Computed values

r²SCAN+rVV10 run on In5Ge [Cmmm] finished: crystallographic density D_x = 7.19 g/cm3, decomposition energy (negative if stable) = 98 meV atom⁻¹, atomisation energy per atom = 2.78 eV/atom, N(E_F) = 0.43 per eV per atom
DFT-r2SCAN run on In2IrLa [Cmcm] finished: magnetic moment = 0.00 Bohr magnetons per atom
DFT-r2SCAN run on Hf7AgSrO16 [P1] finished: mean atomic volume = 12.5 Å^3/atom
DFT-PBEsol run on (11-21) SnIrZr surface [P-62m] finished: surface energy γ = 1.50 J/m^2
r²SCAN, against HSE06's band edges run on ScLa3O6 [R-3], Co_{i} finished: donor level below the CBM = 1.53 eV, defect acceptor level above the valence band edge = 4.48 eV, ionization energy of the deepest defect level, measured from the nearer band edge = 2.71 eV
DFT (LDA) run on (2-1-11) AlWSi surface [P3212] finished: surface energy γ = 2.38 J/m^2
DFT-HSE06 run on ZnCu2SiTeSe3 [Cm] finished: theoretical minimum vertical gap between the valence and conduction bands = 1.37 eV, theoretical electronic band gap E_g with SOC included = 1.29 eV, crystallographic density D_x = 5.33 g/cm3, decomposition energy (negative if stable) = 17 meV atom⁻¹
r²SCAN+U run on SnFe10Pb3O20 [C2/m] finished: mean atomic volume = 13.9 Å^3/atom
r²SCAN+rVV10 run on (11-20) AlSiCN surface [P3m1] finished: semi-local DFT electron affinity (EA) = 1.98 eV, semilocal ionisation potential IP = E_vac − E_V = 5.83 eV
r²SCAN+rVV10 run on SnHg6K2 [P-3m1] finished: elongation of the equilibrium morphology = 1.07, degree of flatness of the equilibrium particle shape = 1, proportion of the equilibrium particle surface occupied by the dominant facet type = 34 %, surface energy weighted by Wulff facet area fractions = 0.44 J/m^2, formation energy of a 5 nm nanoparticle = -0.131 eV/atom, particle sphericity from the Wulff construction = 0.96
DFT-r2SCAN run on Mn2BaO4 [P21/m] finished: incompressibility = 98 GPa
DFT-r2SCAN run on zinc-blende magnesium selenide [F-43m] finished: mean atomic volume = 26.3 Å^3/atom